Calculated properties

r²SCAN+U, at the ground state's structure gives CaAlO(BO₃) in Ccc2, orthorhombic a predicted Ce³⁺ 5d level position below the host CBM of 0.73 eV.

r²SCAN+U, at the ground state's structure gives Ba₂Zn₂(PO₄)₂(TeO₃) in P2₁/c, monoclinic a predicted Ce³⁺ 5d level position below the host CBM of 0.67 eV.

r²SCAN+U, at the ground state's structure predicts that NaYO2 in R-3m has a predicted Ce³⁺ 5d level position below the host CBM of 0.63 eV.

PBEsol, at the ground state's structure predicts that Sr₂OsH₆ in Fm3̄m, cubic has a predicted Ce³⁺ 5d level position below the host CBM of 0.15 eV.